PdGeSe4 in P2/m was studied in rev-vdW-DF2, where its volume per atom equals 22 Å³/atom.
CoCu4Al7 in Cmm2 (at 4 GPa) was studied in MACE-MPA-0 (machine-learned potential), where its volume per atom equals 14 Å³/atom.
Pd6CuAuIn2 in P-1 was studied in r2SCAN, where its volume per atom equals 16 Å³/atom.
Rb2PdSSe in Cm was studied in HSE06, where its volume per atom equals 28 Å³/atom.